First-principles data

With HISS, we obtain for O interstitial near SiO$_2$ on both polar faces of Al$_{0.25}$Ga$_{0.75}$N (5.1 Å into the Al0.25Ga0.75N from interface 2, the N face, (000-1), of Al0.25Ga0.75N against SiO2, bonded to 2 Al + 2 Ga at charge +2, bonded to 3 Al at charge -2) (remark: one site in one model; a metastable level in HSE06; not converged with the cell's size; the same calculation in HSE06 missed its lab check) a trap energy E$_T$ − E$_V$ for the -1/-2 transition, with respect to the Al$_{0.25}$Ga$_{0.75}$N valence band of 2.57 eV.